Calculated properties

Q: What does GGA-PBE give for CoRuSi4 [R-3m] (at 12 GPa)?
A: The electronic density of states near the Fermi level (within about 0.2 eV) is 0.317 states/eV per atom.

Task: estimate the GGA-PBEsol result for As2BaRu2 [I4/mmm] (at 20 GPa).
Answer: electronic density of states near the Fermi level (within about 0.2 eV) 0.374 states/eV per atom